First-principles data

- gas-phase abstraction reaction of TiI₄ with CH₃ to give TiI₃ and CH₃I: ωB97M-V//ωB97X-D3(BJ) (remark: this method missed its lab check on transition metals' reaction enthalpies) reaction enthalpy at 298 K -42.2 kJ/mol, Gibbs energy of reaction at 100 °C and 1 bar -53.7 kJ/mol, Gibbs energy of reaction at 200 °C and 1 bar -57.0 kJ/mol, Gibbs energy of reaction at 300 °C and 1 bar -60.2 kJ/mol, Gibbs energy of reaction at 400 °C and 1 bar -63.2 kJ/mol